{"compound": "B2FeIr5Mg2", "space_group": "P4/mbm, tetragonal", "method": "r2SCAN meta-GGA", "calculated band gap [eV]": 0.00}